Computed values

According to r²SCAN+rVV10, a substitutional ruthenium impurity at the cadmium site (Ru_Cd) in wurtzite CdSe (remark: this charge state isn't settled) has a closest ruthenium–selenium distance, charge state 0 of 2.54 Å and a Ru off-site displacement, q = 0 of 0.02 Å. According to HSE06, a substitutional ruthenium impurity at the arsenic site (Ru_As) in As2Se3 (C2/m, monoclinic) (4i site, CN = 6 (Se), mean d = 2.68 Å) (remark: this charge state isn't settled) has a closest ruthenium–selenium distance, charge state +2 of 2.40 Å, a Ru off-site displacement, q = +2 of 0.09 Å, a closest ruthenium–selenium distance, charge state +1 of 2.47 Å, a Ru off-site displacement, q = +1 of 0.16 Å, a closest ruthenium–selenium distance, charge state 0 of 2.49 Å and a Ru off-site displacement, q = 0 of 0.19 Å. According to r²SCAN+rVV10, interstitial Ru in cristobalite-like GeSe2 (I-42d) (remark: this charge state isn't settled) has a closest ruthenium–selenium distance, charge state +2 of 2.48 Å, a closest ruthenium–germanium distance, charge state 0 of 2.33 Å, a closest ruthenium–germanium distance, charge state -2 of 2.35 Å, a closest ruthenium–germanium distance, charge state -3 of 2.37 Å and a closest ruthenium–germanium distance, charge state -4 of 2.33 Å. At the r²SCAN+rVV10 level, ruthenium at an interstitial site (Ru_i) in 2H-WSe2 (P6_3/mmc, hexagonal) shows a closest ruthenium–selenium distance, charge state +2 of 2.50 Å and a closest ruthenium–selenium distance, charge state +1 of 2.36 Å.